DFT results

crystal, symmetry, case, theory, remark, net p-electron spin within the atom's projector augmented-wave sphere [electrons]
α-quartz SiO2, P3221, "Tc on Si's site, charge +2, spin 1/2, about C2 symmetry, nucleus: O with 1 Si at 1.74 Å and 1 Tc at 1.74 Å, 1.74 Å from the atom with the most spin, mean of 2 alike", HSE06, -, 0.076
monoclinic HfO2, P21/c, "P on O's site, charge +2, spin 1/2, on the O site with 3 Hf at a mean 2.08 Å, about C1 symmetry, nucleus: O with 3 Hf at 2.03 to 2.14 Å, 2.66 Å from the atom with the most spin", HSE06, this charge is never the stable one, 0.028
alpha-aluminum(III) oxide, -, "O–O complex (O_i–O_i), charge +1, spin 1/2, about C1 symmetry, nucleus: O with 1 O at 1.39 Å and 2 Al at 1.80 to 1.83 Å, part of the defect, 2.14 Å from the atom with the most spin", HSE06, -, 0.049